Calculated properties

According to r2SCAN meta-GGA, NiRhSn4 [I422] has a net magnetic moment μ of 0.00 Bohr magnetons per atom.
At the r2SCAN meta-GGA level, Pt2Zn3Sn2 [P63/mmc] shows a net magnetic moment μ of 0.00 Bohr magnetons per atom.
According to r2SCAN meta-GGA, BaMg4Pd2 [#136] has a net magnetic moment μ of 0.00 Bohr magnetons per atom.
At the r2SCAN+rVV10 level, NpSe3 [#11] (remark: the magnetic order is undecided) shows a net magnetic moment μ of 0.00 Bohr magnetons per atom.